Formula, Space group, Case, Method, Remark, Result
the gas-phase dissociation SiCl3(dmae) → SiCl3 + dmae, -, dmae: 2-dimethylaminoethoxo, r2SCAN-D4//ωB97X-D3(BJ), not checked against measurements, bond dissociation energy at 0 K 4.51 eV
clean NiSi(010) surface (indexed in Pnma with b as the shortest axis), -, "C atom (in C2H5Ga; bonded to 3 H and C) of reacted GaEt3 (split into C2H5Ga (on Ni) and 2 × C2H5 (on Si)), coverage 0.89 per nm²", r2SCAN on r2SCAN+rVV10 geometries, "the thin slab distorts; the surface is metastable, as it has a lower form; other products may be lower", "ground-state Bader charge of C 0.00 e; final-state partial charge on C from Bader analysis, including the charge of the core hole -1.11 e; ΔN_Bader of the adsorbate (core-hole state minus ground state, overestimates charge transfer) 0.65"
"vacancy-compensated, anion-doped Pca2₁ ZrO2 with N on 6.25% of anion sites and 3.12% of O sites empty", -, "stress-free, Zr32O58N4 cell, single domain, axis 1 the long one and 3 along the polarization as counted from fluorite", PBEsol, not checked against measurements; the polar phase is strongly distorted; a more distorted form of the stress-free polar phase is lower, piezoelectric coefficient e33 -0.37 C m⁻²; piezoelectric coefficient e31 -0.37 C m⁻²; piezoelectric coefficient e32 -0.84 C m⁻²; piezoelectric coefficient e15 0.10 C m⁻²; piezoelectric coefficient e24 1.07 C m⁻²
amorphous InGaZnO_x (In/Ga/Zn molar ratio 5/1/3), -, "In atom (bonded to 6 O at 2.10 to 2.30 Å), defect-free, quenched sample 3", r2SCAN, "such values missed their lab check, which had only other elements; a learned potential made the glass", ¹¹⁵In NMR quadrupolar coupling parameter C_Q 208 MHz; asymmetry η_Q of the quadrupole coupling tensor 0.52
gas-phase dissociative ionization e⁻ + MoCp2F → MoCpF⁺ + Cp + 2 e⁻, -, -, r2SCAN-D4//ωB97X-D3(BJ), not checked against measurements, thermochemical onset at 0 K 9.82 eV
amorphous InGaZnO_x (In/Ga/Zn molar ratio 2/2/1), -, "O atom (bonded to 3 In and 1 Ga; 3.87 Å from the defect) at interstitial H (charge -1; as H on metal; nearest metals In at 1.9 Å, In at 2.0 Å, In at 2.2 Å, Zn at 2.9 Å and Ga at 3.2 Å)", r2SCAN, such values missed their lab check; a learned potential made the glass; usually not the lowest form at this charge, oxygen-17 quadrupolar coupling C_Q -3.10 MHz; asymmetry η_Q of the quadrupole coupling tensor 0.17
clean m-HfO2(-111), -, "O atom (bonded to C, and to Hf of the surface) of intact adsorbed acetic acid, coverage 0.76 per nm²", r2SCAN ΔSCF on r2SCAN+rVV10 geometries, "not checked against measurements; at best metastable, as a reacted form is lower", O 1s XPS chemical shift referenced to the O atom bonded to C in the free AcOH molecule -1.92 eV; initial-state contribution to the O 1s core-level shift relative to O bonded to C in gas-phase AcOH 0.06 eV; screening term in ΔE_B(O 1s) relative to C-bound O in AcOH(g) -1.98 eV
gas-phase reaction In(NMe2)(OiPr)2 → In(OiPr)2 + NMe2, -, -, PBE0-D3(BJ), -, "d_reactant(In-N), leaving ligand 2.001 Å; total Wiberg-Mayer bond index to the leaving ligand 0.91; relaxed force constant of the bond that breaks 293 N/m; Q_Bader(L), L = leaving ligand, reactant geometry -0.50 e; vertical bond dissociation energy, electronic energy only 223 kJ mol⁻¹"
NbC, Fm-3m, ruthenium interstitial defect, r2SCAN, -, Bader charge on Ru 0.06 e; magnetic moment on the Ru atom 0.0 Bohr magnetons; relaxation volume 23.5 Å^3; shortest ruthenium-carbon distance 1.99 Å; shortest ruthenium-niobium distance 2.20 Å
the first transition state in the aqueous cleavage of the Ge-Sn bond of Ge(OH)3-SnH3 (a cluster model of GeSn) by HF, -, "3 further explicit waters, etchant at 1 mol/L, associative path; at this point: Ge-F forms", B3LYP-D4/C-PCM, -, Ge-Sn bond distance (bond to the leaving group) 2.610 Å; imag. freq. (abs. value) 50 cm^-1; bond-forming Ge–F distance 2.512 Å; entering group–reaction centre–leaving group angle 75 °
gaseous InH3(NMe3), -, name: trihydrido(trimethylamine)indium, ωB97M-V//ωB97X-D3(BJ), not checked against measurements; the ion is at best metastable, anion vertical detachment energy (anion consists of loosely bound fragments) 1.28 eV
anatase TiO2 co-doped with 1 Lu substituting for Ti and 1 interstitial H per 8 formula units, -, "lowest arrangement found, stress-free, space group Cm, the ideal anatase cell's axes a ≤ b, single domain at 0 K and fixed strain", PBEsol, "the same calculation in r2SCAN+rVV10 missed its lab check; the cell is polar, so this may be a frozen ferroelectric's response", average static permittivity ⟨ε_s⟩ 58.8; static κ along the a axis 50.4; b-axis static dielectric constant 102; static ε_r along c 24.4